At the RPBE on r2SCAN geometries level, Ni dissolved in RuSi in #221 (rich limits set by the pure elements or spontaneous vacancies, ignoring other compounds) (remark: the same calculation in r2SCAN missed its lab check; this route is in doubt) shows an equilibrium E$_a$ for Ru-vacancy-assisted diffusion from the ground-state site, Ru-rich of 4.41 eV and a Q (V_Ru mechanism, equilibrium, Si-rich, from the most stable site) of 3.72 eV.